Calculated properties

[SevenNet-0 (machine-learned potential)] LiSrCuCl3F3 [P1, triclinic] (remark: not the ground state; doubtful: the cell and its end members may not have kept one structure): mixing enthalpy with respect to P312 LiSrCuF6 and P312 LiSrCuCl6 = -15.51 meV/atom